formula & symmetry & theory & result & observed \\
\hline
NiZn4 & I4/mmm & PBEsol & DOS within ~0.2 eV of E$_{F}$ 0.406 states/eV per atom & - \\
rock-salt TiN & Fm-3m & r²SCAN & c$_{44}$ 175.2 GPa; ν$_{VRH}$ 0.226; speed of sound (longitudinal, polycrystalline) 10.18 km/s; transverse elastic wave velocity in the polycrystal 6.057 km/s; Debye temperature from elastic constants 941.8 K & C44 = 163 GPa (cubic), Poisson's ratio = 0.25, longitudinal speed of sound = 9.4 km/s (Brillouin scattering), transverse speed of sound = 5.72 km/s (Brillouin scattering), Debye temperature = 636 K (B1, calorimetric, computed per mole of metal atoms only, low-temperature specific heat) \\